DFT results

O_i in a-In-Ga-Zn-O (In:Ga:Zn = 2:1:3) (at a site where it rests at charge 0 as a peroxide ion, with O bonded to In at 2.15 Å, In at 2.27 Å, and O bonded to Zn at 1.93 Å, Zn at 2.07 Å, Fermi level at the conduction band minimum, against ½O2) was studied in hybrid DFT (HSE06) (remark: a learned potential made the glass; not checked against measurements, and a related check on crystals missed; a single hole may be bound too weakly; one site in one model), where its formation energy of the defect in the -1 charge state equals 0.52 eV.